Simulation summary

formula  space group  system  method  electron affinity [eV]
Zn2MgO3  Imm2  (010) surface plane, d_slab = 19.4 Å  GGA-PBE  4.74
Sn2ZrS6  -  freestanding sheet  r2SCAN meta-GGA  5.64